First-principles data

r2SCAN meta-GGA run on ScVO4 in Cmcm, #63, (1 1 2)-oriented surface, O-terminated, with O, O and VO beneath, from the bulk band edges finished: ionization energy = 8.16 eV
r2SCAN meta-GGA run on K2Nb3O5Cl7 in C2/c, #15, (1 0 0)-oriented surface, K-terminated, with 3 Cl beneath, from the bulk band edges finished: ionization energy = 7.28 eV